With WC, we obtain for PdAuSnSb (P3m1) an E_f of -0.26 eV/atom. Calculations on hexagonal LiAuGe (P6₃/mmc, hexagonal) with PBEsol yield a compression modulus of 79 GPa.